When the APB on (111) in CuAu (P4/mmm, No. 123) (displacement vector 1/2[10-1]) is calculated with r²SCAN (remark: rough), the expansion normal to the fault plane is 0.02 Å. When (N2)_i in amorphous In–Ga–Zn–O (In:Ga:Zn = 4:2:3) (site-averaged next to voids, Fermi level at Ec, reference state: gaseous N2) is calculated with HSE06 (relaxed in HSE06) (remark: a learned potential made the glass; not checked against measurements; without dispersion), the energy of formation for charge state 0 is 1.71 eV. We ran ωB97M-V//r²SCAN+rVV10 with a CCSD(T) cluster correction on the etch step (*Si)2(*SiH)SiH + H2(g) → (*Si)2SiH2 + *SiH2 (H2 breaking the Si-Si dimer bond) on Si(100)-(2×1), with one H on each dimer atom (1.18 nm² cell) (remark: r2SCAN+rVV10 missed its lab check on barriers) and found that its Ea from the adsorbed state is 2.79 eV, its energy of the transition state relative to the isolated reactants is 2.73 eV, its reverse reaction barrier is 3.01 eV and its effective activation energy Ea,eff (largest uphill climb from any state to a later one) is 2.79 eV. We ran rev-vdW-DF2 on the reaction H2* + Cl* → HCl* + H* on Ir(111) precovered with 5.8 I per nm² (lateral cell area: 1.03 nm²) (remark: not checked against measurements; an adsorbed state may be short-lived; only a state on top of the layer, and a chemisorbed one may have been missed) and found that its energy of reaction with all species adsorbed separately is -0.03 eV. When an interstitial carbon impurity at the asymmetric Σ75 (3 -4 0)/(2 -11 10) grain boundary with 52.2° misorientation in RuAl (CsCl structure) (ML-potential energy ranking 1 of 125 (1 = lowest energy), solute loading 0.75 atoms per nm²) is calculated with RPBE (remark: not checked against measurements), the impurity segregation energy measured from its most stable position in bulk RuAl (negative if trapped) is -1.36 eV. When Y on Si's site in YSi (Cmcm) is calculated with r²SCAN + dilute-defect thermodynamics with r²SCAN vibrations (remark: not checked against measurements; uses lower magnetic states in which it wasn't relaxed), the log10 of the equilibrium defect site fraction (per lattice site) at 400 °C, on-stoichiometry is -33.7, the log₁₀ of the thermal-equilibrium defect concentration per lattice site at 400 °C for an 0.2 at.% Si excess is -49.6 and the log₁₀ of the thermal-equilibrium defect concentration per lattice site at 400 °C for an 0.2 at.% Y excess is -8.6. When the [MoO3(C2H4NO2)2]²⁻ anion in water (distorted octahedral, singlet, ligand bound by 2 amine N and 1 carboxyl O; ligand, in any protonation state: glycinate) is calculated with ωB97M-V/SMD//B3LYP-D4 with no outer waters, the orbital energy of the HOMO is -9.648 eV, the E(LUMO) (may correspond to a diffuse state) is 0.924 eV, the implicit solvation energy is -824.0 kJ mol⁻¹ and the dipole moment relative to the centre of mass is 10.34 D. We ran r²SCAN+rVV10 on a lone ruthenium adatom on a pseudomorphic Al monolayer film on Cu(111) (remark: the adatom is metastable, as it's lower once it enters or rearranges the surface; the adatom is partly embedded, or the surface buckles under it; the added element's arrangement is assumed) and found that its adatom–surface-atom exchange energy is -1.985 eV. We ran r²SCAN+rVV10 on cadmium-doped ZrO2, monoclinic P21/c polymorph, 6.25% cation-site substitution, 3.12% of O sites vacant as compensation (fully relaxed, single Zr30Cd2O62 SQS) and found that its unit-cell angle β is 98.7 deg and its cell volume divided by the number of cation sites is 35.34 Å^3. We ran r²SCAN+rVV10//rev-vdW-DF2 on the dissociation of adsorbed MoOCl2 into adsorbed MoCl2 and O on Mo(111) (remark: the same calculation in rev-vdW-DF2 missed its lab check) and found that its activation energy from the adsorbed reactant is 0.78 eV. When one CH4 molecule in glassy SiO2 (guest at the saddle point in one glass model's migration bottleneck, inside a ring with 9 Si and 9 O members, centred 2.59 Å from the nearest atom before gas insertion, tightest contact H to O 2.31 Å) is calculated with r²SCAN+rVV10 (remark: a learned potential made the glass), the molecular Bader charge is 0.02 e, the max. bond length (molecule) is 1.090 Å, the greatest distance moved by any atom of the glass is 0.33 Å and the distortion energy of the glass matrix is 0.16 eV. We ran r²SCAN+rVV10 on a free-standing (101) film of 12 cation layers cut from polar orthorhombic (Pca21) HfO2 (polar axis c, with 1 × (F⁻ added on the positive face and O replaced by F on the negative face) per 36 Å² cell) (remark: not checked against measurements) and found that its average Bader charge per cation in cation layer 7 from the P+ surface is 2.66 e, its average Bader charge per cation in cation layer 8 from the P+ surface is 2.66 e, its average Bader charge per cation in cation layer 9 from the P+ surface is 2.66 e, its average Bader charge per cation in cation layer 10 from the P+ surface is 2.66 e, its average Bader charge per cation in cation layer 11 from the P+ surface is 2.66 e and its average Bader charge per cation in cation layer 12 from the P+ surface is 2.62 e. When GaAs (F-43m, No. 216) (under (111)[11-2] shear, all other stress components relaxed) is calculated with r²SCAN, the ΔV/V0 at shear strain γ = 1.4% is 0.0 %, the ΔV/V0 at shear strain γ = 3.5% is 0.0 %, the ΔV/V0 at shear strain γ = 7% is -0.1 %, the ΔV/V0 at shear strain γ = 10.5% is -0.2 %, the ΔV/V0 at shear strain γ = 14% is -0.3 % and the ΔV/V0 at shear strain γ = 17.5% is -0.5 %. When bulk P4mm BaTiO3 (at -2.2% biaxial strain in its (001) plane) is calculated with r²SCAN+rVV10 (remark: not checked against measurements), the edge a of its 5-atom cell is 3.878 Å, the edge b of its 5-atom cell is 3.878 Å and the edge c of its 5-atom cell is 4.203 Å. We ran r²SCAN + transition-state theory with a kT/h prefactor on a Si-centred dangling bond with mixed Si₂O back-bonding near SiO2 on Si-strained Si0.75Ge0.25(001) (0.7 Å into the Si0.75Ge0.25 from interface 2, total charge -1, reaction: Si-H + H in a bond of the channel → bare Si + H2) (remark: one path at one site in one model; the bonds that change differ from those named; the same calculation in HSE06 missed its lab check) and found that its log10 kf (kf in s⁻¹, ZPE-corrected) at 125 °C is 2.4 and its log10 kf (kf in s⁻¹, ZPE-corrected) at 400 °C is 6.9. When Ni(100) is calculated with RPBE, the WF is 4.72 eV. When HfCoP (Pnma) (r2SCAN structure, axes b < a < c) is calculated with r²SCAN + spin-orbit coupling + Boltzmann transport with a constant mean free path (remark: not checked against measurements; its Fermi surface is small, so slight doping could change this greatly), the transverse Lorentz-force magnetoresistance Δρ/ρ (mean over three axes, B × MFP = 100 T nm) is 4.9 %, the transverse Lorentz-force magnetoresistance Δρ/ρ (mean over three axes, B × MFP = 1000 T nm) is 170 %, the orbital magnetoresistance with field parallel to current (average of three axes, B times mean free path = 100 T nm) is 0.78 % and the orbital magnetoresistance with field parallel to current (average of three axes, B times mean free path = 1000 T nm) is 12 %. We ran RPBE//rev-vdW-DF2 on the dissociation of adsorbed Ru(OH) into adsorbed RuO and H on Ru(10-11) (remark: this method puts whole depositions too far uphill) and found that its energy of reaction with all species adsorbed separately is 0.17 eV. We ran transition-state theory on r²SCAN+rVV10 on the reaction [S]* + Ta(NMe2)5 → NMe2* + [S]Ta(NMe2)4* (Ta(NMe2)5 = pentakis(dimethylamido)tantalum) at a full inhibitor layer of butanethiol (bound by BuSH → C4H9* + S* + ½ H2; 2.7 per nm²), less one molecule per cell, on bare (110) face of tungsten (at a gas pressure of 10 Pa, in a 1.48 nm² simulation cell) (remark: not checked against measurements; from a constrained structure, not a true saddle; the product can fall back, so it assumes a further step that takes 1 s; the separated products may be too high; with estimated vibrations) and found that its log10 of the net turnover frequency in s⁻¹ at 150 °C, neglecting competing reactions is -16.1, its log10 of the net turnover frequency in s⁻¹ at 250 °C, neglecting competing reactions is -16.5 and its log10 of the net turnover frequency in s⁻¹ at 350 °C, neglecting competing reactions is -16.7. We ran scalar-relativistic Hartree-Fock on an isolated system of one neutral chlorine atom and one neutral iron atom (lowest electronic state obtained, classical binary collision, repulsive part of the potential only, energy in the centre-of-mass frame) (remark: not checked against measurements) and found that its MTCS at 100 eV is 3.14 Å², its MTCS at 300 eV is 1.82 Å², its MTCS at 1000 eV is 0.930 Å² and its MTCS at 3000 eV is 0.435 Å². When the aqueous conversion of [MoO3(C9H6NO)(H2O)]⁻ (distorted octahedral, singlet, ligand bound by 1 phenolic O and 1 ring N) to [MoO3(C9H6NO)]⁻ (trigonal bipyramidal, singlet, ligand bound by 1 phenolic O and 1 ring N) (balanced by liquid water; ligand, in any protonation state: 8-hydroxyquinolinate) is calculated with ωB97M-V/SMD//B3LYP-D4 with no outer waters (remark: not checked against measurements), the ΔG⦵ at 25 °C is -12.4 kJ mol⁻¹. We ran PBEsol (partly with r²SCAN force constants) + T-matrix and Boltzmann transport on a manganese dopant on an aluminum site (MnAl) in AlN (RTA at 300 K, q = +2, S = 2/2, n_def = 1×10²⁰ cm⁻³, without phonon–carrier scattering) (remark: the same calculation in r2SCAN missed its lab check on dopants that give free carriers; the defect's scattering is probably a little low; leaves out scattering by the defect's spin or reorientation) and found that its cut-off frequency below which phonon modes account for 50% of the lattice heat conduction is 3.4 THz and its MFP below which phonons contribute 50% of the lattice thermal conductivity is 490 nm. We ran HSE06 on an oxygen vacancy defect (VO) in β-Ga2O3 (3-coordinate O site, mean O–Ga bond length 1.87 Å, spin-only moments 1 μB (charge +1) and 0 μB (charge 0), charge +1 in a higher-lying local minimum) (remark: one charge is never the lowest (negative U); such values missed their lab check) and found that its emission FWHM at 0 K for electron capture in charge state +1 is 0.53 eV. When intact adsorbed pyridine on adsorbate-free Al (111) facet (adsorbate coverage of 0.91 per nm²) is calculated with r²SCAN on r²SCAN+rVV10 geometries, the work function of the adsorbate-covered surface is 2.78 eV. When W impurity in TiAl3 (I4/mmm, No. 139) (rich limits from the elemental reference phases or the onset of spontaneous vacancy formation, neglecting secondary compound phases) is calculated with RPBE on r²SCAN geometries (remark: the same calculation in r2SCAN missed its lab check; this route is in doubt), the equilibrium activation energy for diffusion by the Al vacancy mechanism, relative to its most stable site (Ti-rich limit) is 2.59 eV and the equilibrium activation energy Q for diffusion via Al vacancies in the Al-rich limit, measured from its lowest-energy site is 5.16 eV. When gaseous MoF4Cl (name: chlorotetrafluoromolybdenum) is calculated with ωB97X-D3(BJ), the zero-point energy is 0.293 eV, the lowest harmonic vibrational wavenumber is 104 1/cm and the maximum harmonic vibrational wavenumber is 752 1/cm. We ran scalar-relativistic ωB97M-V on an isolated system of one neutral iron atom and one neutral bromine atom (lowest-energy state found, separate α and β spatial orbitals) (remark: unlike r2SCAN's) and found that its net number of unpaired spins at a separation of 0.4 Å is 1 and its net number of unpaired spins at a separation of 1 Å is 1. When an isolated system of one neutral ruthenium atom and one neutral lead atom (ΔE = E_pair − ΣE_atom, lowest electronic state identified) is calculated with scalar-relativistic Hartree-Fock (remark: not checked against measurements; lacks spin-orbit coupling, which matters here), the interaction energy at a separation of 1.1 Å is 200.6 eV, the interaction energy at a separation of 1.2 Å is 133.8 eV, the interaction energy at a separation of 1.3 Å is 90.10 eV, the interaction energy at a separation of 1.4 Å is 61.15 eV, the interaction energy at a separation of 1.5 Å is 41.36 eV and the interaction energy at a separation of 1.6 Å is 27.89 eV. When antipolar orthorhombic (Pbca) ZrO2 with Y on 12.5% of the cation sites and compensating vacancies on 3.12% of the O sites, with the dopants filling adjacent cation planes in turn, normal to the polar phase's b axis (fully relaxed Zr28Y4O62 supercell) is calculated with LDA, the shortest edge length of the pseudo-cubic unit cell is 5.044 Å, the middle pseudocubic lattice parameter is 5.077 Å and the pseudocubic long-axis length is 5.198 Å. When the oxygen interstitial (O(i)) in β-Si3N4 (charge +1, spin 1/2, about C1 symmetry, nucleus: Si with 4 N at 1.69 to 1.80 Å, 1.8 Å from the atom with the most spin, the higher in isotropic coupling's size of 2 such) is calculated with PBEsol on HSE06 geometries (remark: the isotropic part lacks core polarization), the isotropic hyperfine constant a(²⁹Si) is 14.1 MHz and the axial component b of the ²⁹Si hyperfine tensor (A∥ = a + 2b) is -0.08 MHz. We ran ωB97M-V/SMD//B3LYP-D4 on the first intermediate in the aqueous cleavage of the Si-Ge bond of SiH2(OH)-Ge(GeH3)3 (a cluster model of SiGe) by F⁻ (3 further explicit waters, etchant at 1 mol/L, associative path; at this point: adduct) and found that its Si-Ge WBO (bond to leaving group) is 0.68, its intrinsic atomic orbital partial charge on the central silicon atom is 1.13 e, its intrinsic atomic orbital (IAO) charge of the departing germanium is -0.24 e and its Wiberg bond order (WBO) of the new silicon–fluorine bond is 0.41. We ran PBEsol on randomly placed Cl atoms on N sites in W2N (I41/amd) (3.1 per 100 lattice sites, or 9% of the N sites) (remark: a cell changed shape, which a film might not allow) and found that its typical Cl–Cl nearest-neighbor distance is 4.94 Å, its typical separation of Cl from its nearest N neighbour is 2.66 Å, its typical separation of Cl from its nearest W neighbour is 2.26 Å, its typical N–N nearest-neighbor distance is 2.79 Å, its typical separation of N from its nearest W neighbour is 2.09 Å and its typical W–W nearest-neighbor distance is 2.73 Å.